Calculations on TlCdCrCl$_{6}$ (P312, #149) with SevenNet-0 (machine-learned potential) yield a Voigt–Reuss–Hill shear modulus of 6.58 GPa, a Hill-averaged Young's modulus of 17.76 GPa, a C$_{11}$ of 35.51 GPa, a C$_{12}$ of 19.43 GPa, a C$_{13}$ of 13.88 GPa and a C$_{33}$ of 20.69 GPa.